KBr (Pm-3m): theory against experiment

Bulk modulus: calculated: r2SCAN+rVV10 21.1 GPa; PET-MAD-S 1.6 (machine-learned potential) 16.01 GPa; DFT-r2SCAN 18.99 GPa; DFT-PBEsol 18.49 GPa | lab: 17 GPa (CsCl structure, high-pressure phase, equation-of-state fit extrapolated to zero pressure, high-pressure X-ray diffraction)